{"formula": "iron chromium fluoride (FeCrF6)", "sg": "R-3", "xc": "r2SCAN with spin-orbit coupling in second variation", "MCA constant K at the r²SCAN level [MJ/m³]": -0.12, "magnetic anisotropy energy (MAE) per magnetic atom calculated with the r²SCAN functional [meV]": -0.036, "μ_orb of the most magnetic atom (r2SCAN) [μ_B]": 0.012}
{"formula": "thallium manganese trichloride", "sg": "P4/mbm", "xc": "r2SCAN with spin-orbit coupling in second variation", "MCA constant K at the r²SCAN level [MJ/m³]": 0.01, "magnetic anisotropy energy (MAE) per magnetic atom calculated with the r²SCAN functional [meV]": 0.007, "μ_orb of the most magnetic atom (r2SCAN) [μ_B]": 0.002}
{"formula": "Ti-Co-Ni compound TiCoNi2", "sg": "P6_3/mmc", "xc": "r2SCAN with spin-orbit coupling in second variation", "MCA constant K at the r²SCAN level [MJ/m³]": 0.22, "magnetic anisotropy energy (MAE) per magnetic atom calculated with the r²SCAN functional [meV]": 0.063, "μ_orb of the most magnetic atom (r2SCAN) [μ_B]": 0.039}
{"formula": "inverse trirutile Cr2O6W", "xc": "r2SCAN with spin-orbit coupling in second variation", "MCA constant K at the r²SCAN level [MJ/m³]": 0.07, "magnetic anisotropy energy (MAE) per magnetic atom calculated with the r²SCAN functional [meV]": 0.021, "μ_orb of the most magnetic atom (r2SCAN) [μ_B]": -0.030}